Calculated properties

PBEsol on r2SCAN geometries predicts that Ti impurity in NbAl$_{3}$ in I4/mmm (rich limits set by the pure elements or spontaneous vacancies, ignoring other compounds) (remark: the same calculation in r2SCAN missed its lab check; this route is in doubt) has a Q (V_Al mechanism, equilibrium, Nb-rich, from the most stable site) of 2.78 eV and an activation energy for Al-vacancy-mediated diffusion at equilibrium under Al-rich conditions, referenced to the most stable site of 5.43 eV. binary-encounter-Bethe (BEB) theory on G0W0 levels//ωB97X-D3(BJ) gives gaseous TeHPh (name: hydrido(phenyl)tellurium) (remark: this method missed its lab check) a σ$_{max}$ (total electron-impact ionization) of 20.0 Å². HSE06 hybrid DFT predicts that near-interface Zn_Hf in an a-HfO$_{2}$/a-InGaZn$_{4}$O$_{7}$ stack (2.5 Å into the amorphous HfO2 from interface 1, at a site bonded to 7 O) (remark: one site in one model; a metastable level; this method missed its lab check; includes rebonding) has a ΔQ (0/-1) of 19.2 amu^½ Å. DFT (PBEsol) predicts that grain boundary diffusion of Ag along the Σ5 (310)[001] symmetric tilt grain boundary in fcc Rh (remark: the same calculation in r2SCAN missed its lab check) has an E$_{seg}$ relative to the most stable bulk Rh site (negative = bound) of -0.72 eV. r2SCAN meta-GGA predicts that an In atom (bonded to 6 O; 3.25 Å from the defect) at interstitial H (charge -1; as H on metal; nearest metals Zn at 1.7 Å, In at 1.9 Å, In at 2.2 Å, In at 2.8 Å and In at 3.2 Å) in amorphous indium gallium zinc oxide with an atomic ratio of In:Ga:Zn = 3:1:2 (remark: not checked against measurements; a learned potential made the glass; usually not the lowest form at this charge; without the cell's charged background, about 0.2 eV higher per unit of positive charge; with the core hole its sign may differ) has an initial-state chemical shift of the In 1s binding energy from its mean in the defect-free film of -0.64 eV and an In 1s binding energy shift in the initial-state approximation, relative to the same atom without the defect of -0.41 eV. HSE06 ΔSCF on r2SCAN geometries gives a Zn atom (neighbours O at 1.92, 1.98 and 2.08 Å; H at 1.75 Å; nearest metal Zn at 2.95 Å; 1.75 Å from the defect) at an O vacancy with one H 3.0 Å away (charge -1; as H on metal; the missing O was bonded to 2 Ga and 2 Zn; the metals nearest to the vacant site are Ga at 1.1 Å, Ga at 1.7 Å, Zn at 2.5 Å, Ga at 3.2 Å and Zn at 3.4 Å) in amorphous Ga-Zn oxide (Ga:Zn = 2:1) (remark: not checked against measurements; a learned potential made the glass; metals trap two of the electrons; includes a lasting rearrangement of the glass; without the cell's charged background, about 0.2 eV higher per unit of positive charge) a Zn 2p binding energy relative to the average for zinc in the defect-free film of 0.05 eV. r2SCAN meta-GGA predicts that the C-vacancy pair ($\mathrm{C_{Si}}$–$\mathrm{V_{Ge}}$) in zincblende SiGe (an ordered alloy, net spin 1 μB at charge -1 and 0 μB at charge -2) (remark: the same atoms are lower as another defect; such values missed their lab check) has a Franck–Condon relaxation energy in charge state -1 after a vertical transition from charge state -2 of 0.14 eV, a S (q = -1, from the q = -2 geometry) of 5.9, an effective harmonic phonon energy of the q = -1 potential energy curve in the -1/-2 configuration coordinate diagram of 24 meV, a Franck–Condon relaxation energy in charge state -2 after a vertical transition from charge state -1 of 0.11 eV, a S (q = -2, from the q = -1 geometry) of 5.0 and an effective harmonic phonon energy of the q = -2 potential energy curve in the -1/-2 configuration coordinate diagram of 21 meV. ωB97X-D3(BJ) predicts that gaseous RhCp(CO)(thf)⁻ (doublet, in loosely held pieces, anion of: carbonyl(cyclopentadienyl)(tetrahydrofuran)rhodium) has a zero-point energy correction of 5.698 eV. r2SCAN-D4//ωB97X-D3(BJ) gives the protolytic ligand substitution of Ti(CH3)Cl3(g) with (CH3)2NNH2(g) that produces Ti(CH3N(CH3)NH)Cl3(g) and releases CH4(g) (remark: the same calculation in ωB97M-V missed its lab check on activation energies) a singlet TS enthalpy relative to isolated reactants (T = 298 K) of 22.1 kJ mol⁻¹. r2SCAN+rVV10//rev-vdW-DF2 predicts that the reaction Ni(EtCp)2* + H* → Ni(EtCp)* + EtCpH* on Ni/Si-terminated NiSi(010) (axes b < a < c) (EtCpH: 1-ethylcyclopentadiene) (remark: the same calculation in rev-vdW-DF2 missed its lab check; the path may rise further; only an estimate, as no saddle converged) has a reaction barrier referenced to the separately adsorbed reactants of 1.39 eV. r2SCAN+rVV10 on rescaled r2SCAN geometries predicts that N at a vacancy trap on the Mo sublattice of Mo$_{2}$C in Pbcn (N next to 5 Mo, host C displaced off the lattice sites, including the vacancy's formation, N taken from NH3 with release of H2, removed Mo referred to the pure element) (remark: not checked against measurements) has an energy of solution ΔE$_{sol}$ (ZPE not included) of 3.14 eV and a solution energy E$_{sol}$ with r²SCAN ZPE of 2.71 eV. r2SCAN ΔSCF on r2SCAN+rVV10 geometries gives a surface Al atom (bonded to 5 O, and to C of the adsorbate; 1.6 Å below the adsorbate-free surface's top heavy atom) beside reacted AlMe3 (split into C2H6Al (on Al and O) and CH3 (on Al)) on hydroxyl-terminated alpha-Al$_{2}$O$_{3}$(1$\bar{1}$02) with 4.1 terminal and 4.1 bridging OH groups per square nanometer (coverage 0.82 per nm²) (remark: its lab check passed, but had no case like this; its calibration, in a metal, may not carry over; other products may be lower) a BE(Al 2p3/2) relative to E$_{vac}$ of the surface prior to adsorption (single-line experimental calibration) of 79.28 eV. PBEsol on HSE06 geometries gives an O vacancy with 2 Al in place of 2 Hf beside it (charge -2; 1.3 Å into the monoclinic HfO2 from the interface; nearest its centre are Al at 1.2 Å, Al at 1.6 Å and O at 2.4 Å) in a stack of monoclinic HfO2(001) on amorphous SiO2 (remark: atoms' shifts narrowly missed their lab check; one small model of the interface; includes a wider rearrangement of the stack) a defect-induced initial-state Hf 4f core-level shift for one atom 3.4 Å from the defect center of -0.50 eV, a defect-induced initial-state O 1s core-level shift for one atom 3.6 Å from the defect center of -0.22 eV, a defect-induced initial-state O 1s core-level shift for one atom 3.7 Å from the defect center of -0.56 eV, a defect-induced initial-state Si 2p core-level shift for one atom 3.8 Å from the defect center of -0.87 eV, a defect-induced initial-state Si 2p core-level shift for one atom 3.9 Å from the defect center of -0.62 eV and a defect-induced initial-state O 1s core-level shift for one atom 4.4 Å from the defect center of -0.75 eV. r2SCAN meta-GGA predicts that an O atom (bonded to 3 Ga; 2.71 Å from the defect) (the higher in coupling of 2 such) at interstitial H (charge -1; as H on metal; nearest metals Ga at 1.6 Å, Ga at 2.3 Å, Ga at 3.0 Å, Ga at 3.1 Å and Ga at 3.2 Å) in amorphous Ga2O3 (remark: such values missed their lab check; a learned potential made the glass; usually not the lowest form at this charge) has an oxygen-17 quadrupolar coupling C_Q of 6.70 MHz and a η (EFG) of 0.28. r2SCAN with a full core hole gives an O atom (neighbours Ga at 1.82 Å (which has 4 O), Zn at 1.97 Å (5 O), In at 2.13 Å (6 O)) in amorphous indium gallium zinc oxide with an atomic ratio of In:Ga:Zn = 3:2:1 (defect-free, quenched sample 2, 1 eV broadening, energy scale calibrated to ZnO's measured peak) (remark: not checked against measurements; a learned potential made the glass) an O K-edge absorption intensity at the top of peak 1 of 2 (as a cross section) of 0.95 Mb and an oxygen K-edge photoabsorption cross section at peak 2 of 2 of 1.09 Mb. r2SCAN on r2SCAN+rVV10 geometries gives the reaction Si-OH + H2S → Si-SH + H2O of one molecule with one Si-OH bond in amorphous SiO$_{2}$ containing one OH for every six silicon atoms (simulated as Si$_{36}$O$_{75}$H$_{6}$) (at one 1.61 Å bond picked for a low transition state, with the attacked Si bonded to 4 O, and the leaving O to 1 H and 1 Si at an angle of 119° to the bond) (remark: barely checked against measurements; the glass is a bond-switching model; probably about 0.2 eV too low, to judge by coupled cluster on molecules; the highest of 2 saddles) a transition-state energy relative to the gas-phase molecule and pristine glass of 1.54 eV and a barrier height from the molecule's lowest-energy configuration adjacent to the bond of 1.73 eV. G₀W₀@r2SCAN + r2SCAN relaxation energies gives Al-site Ir in GaAl$_{3}$P$_{4}$ in P$\bar{4}$3m (an ordered alloy) (remark: spin-orbit coupling matters here, and is left out; less sure for a partly filled d or f shell; not converged with the cell's size; not checked against measurements) a charge-state transition level (+2/+1) referenced to the VBM of 0.47 eV. r2SCAN meta-GGA gives an In atom (with a share of the trapped electrons; neighbours O at 2.09, 2.13, 2.30 and 2.39 Å; nearest metal Zn at 2.49 Å; 4.04 Å from the defect) at interstitial H (charge -1; as a hydroxyl; nearest metals In at 2.3 Å, In at 2.5 Å, Zn at 2.5 Å, Zn at 2.6 Å and Zn at 2.7 Å) in amorphous indium gallium zinc oxide with an atomic ratio of In:Ga:Zn = 2:1:3 (remark: such values missed their lab check, which had only other elements; a learned potential made the glass; metals trap two of the electrons, and in HSE06 such forms are almost never as stable as charge +1) an indium-115 quadrupolar coupling C_Q of -470 MHz and a η (EFG) of 0.12. G0W0@ωB97X-D3(BJ)//ωB97X-D3(BJ) predicts that gaseous TiCl(OH)3 (name: chlorotrihydroxotitanium) (remark: not checked against measurements) has a vertical ionization energy from occupied level 7 (counted from the HOMO, degenerate levels as one) of 23.7 eV and a vertical ionization energy from occupied level 8 (counted from the HOMO, degenerate levels as one) of 30.8 eV. PBE0-D3(BJ) on r2SCAN+rVV10 geometries predicts that the reaction Si-O + H2S → Si-SH + H-O of one molecule with one Si-O bond in Si$_{40}$O$_{40}$N$_{18}$C$_{10}$H$_{14}$ model of amorphous SiOCN with 11 at.% hydrogen (mean over 3 typical bonds) (remark: the same calculation in r2SCAN+rVV10 missed its lab check on reaction energies; the glass is a bond-switching model; at some sites the attacked bond doesn't fully break) has an energy of reaction from the separated gas molecule and glass, negative when energetically favored of 1.92 eV. r2SCAN+rVV10 predicts that the band of the symmetric Mo-F stretch of F bonded to three Mo (one mode per cell) at the reacting site after the step WF6 → WF5* + F* on adsorbate-free Mo(110) (1.1 nm² cell) (remark: not checked against measurements; the product may have lower forms) has an IR band intensity per simulation cell (electric field along the surface normal) of 2.1 km/mol. PBEsol on HSE06 geometries predicts that the Nb-Si pair ($\mathrm{Nb_{Hf}}$–$\mathrm{Si_{Hf}}$) in monoclinic HfO$_{2}$ in P2$_{1}$/c (charge -1, spin 1, about C1 symmetry, nucleus: Nb with 7 O at 2.10 to 2.31 Å, part of the defect and with the most spin) (remark: transition-metal guests' couplings missed their lab check; the orbital term is left out, and may be large) has a dipolar ⁹³Nb hyperfine coupling T (A∥ = A$_{iso}$ + 2T) of -21.6 MHz. RPBE gives O vacancy close to the Al$_{0.25}$Ga$_{0.75}$N(0001)/Al$_{2}$O$_{3}$ interface (1.1 Å into the amorphous Al2O3 from interface 1, the Ga face, (0001), of Al0.25Ga0.75N against Al2O3, total charge 0, reaction: the O vacancy + H2 → 2 H on its cations) (remark: one path at one site in one model; the start was held apart, and is no minimum; a doubtful saddle; no saddle lies above both ends; not checked against measurements) an activation barrier in the forward direction of 0.00 eV. r2SCAN meta-GGA gives an O atom (bonded to 2 In, 1 Ga and 1 Zn; 2.68 Å from the defect) at an O vacancy (charge 0; the missing O was bonded to 2 In and 2 Ga; nearest metals Ga at 1.6 Å, In at 1.8 Å, In at 2.5 Å, Ga at 2.8 Å and Zn at 2.9 Å) in amorphous In-Ga-Zn oxide (In:Ga:Zn = 2:3:1) (remark: not checked against measurements; a learned potential made the glass; with the core hole its sign may differ) an initial-state chemical shift of the O 1s binding energy from its mean in the defect-free film of 0.19 eV and an O 1s binding energy shift in the initial-state approximation, relative to the same atom without the defect of 0.35 eV.